Simulation summary

crystal	case	functional	remark	fundamental frequency in the Morse oscillator model [cm^-1]
α-cristobalite SiO2(101) with 4.9 single silanols per nm²	band of the free O-H stretch of weakly hydrogen-bonded OH2 bonded to Y (one mode per cell) at the reacting site after the step Y-O-H* + HfCl4 → Y-O-HfCl3* + HCl (earlier: YCp3 binds at O-H and loses Cp as CpH, then H2O replaces the grafted group's Cp with OH, releasing CpH (twice)), 1.6 nm² cell	r2SCAN+rVV10	such values missed their lab check in r2SCAN+rVV10; one OH had gained or lost an atom beforehand, which the equation doesn't show; the product may have lower forms; rough for a hydrogen-bonded group	3591